Calculated properties

| crystal | symmetry | system | experiment | functional | remark | magnetization M [μB per atom] |
|---|---|---|---|---|---|---|
| AlCu2Mn Heusler alloy | - | - | saturation moment per atom = 1.02 μB (0 K) | r²SCAN | - | 0.96 |
| pyrophanite (MnTiO3) | R-3 | - | - | r²SCAN | - | 0.00 |
| cubic Ba2CrO6Sb | Fm-3m | (111) biaxial strain, ε = +0.75% | - | TASK | - | 0.30 |
| hexagonal Co2Si | P-62m | at the lattice parameters of Pd2Si | - | LDA+SOC | - | 0.68 |
| tetragonal rutile O2V | - | (110) biaxial strain, ε = -0.75% | - | PBEsol | - | 0.32 |
| FeCo4Ge3 | P4/mmm | - | - | HSE12s | - | 1.41 |
| BaV2F6 | P-31m | - | - | HSE06 | not the ground state | 0.67 |
| rhombohedral H6HfMn | R-3m | - | - | r²SCAN+rVV10 | - | 0.12 |
| trigonal LiTe2Ti | P-3m1 | - | - | PBEsol | - | 0.14 |
| orthorhombic AlSm2Zn | Cmmm | - | - | LDA | - | 2.97 |
| cubic GaNiPdTi | F-43m | at the lattice parameters of TiPdNiAl | - | r²SCAN+rVV10 | - | 0.00 |
| monoclinic Te4V2Zn | C2/m | - | - | PBEsol+SOC | - | 0.58 |
| tetragonal CoTi2 | I4/mmm | under 2 GPa | - | HISS | - | 0.15 |
| MnFe2Co3 | P4/mmm | -1.2% biaxial strain in the (110) plane | - | TM | - | 2.30 |
| ZnFeP2O7 | P1 | - | - | PBEsol | - | 0.36 |
| tetragonal Al2MnTe4 | I-42m | applied [001]–[110] shear of +2.25% | - | r²SCAN+rVV10 | - | 0.00 |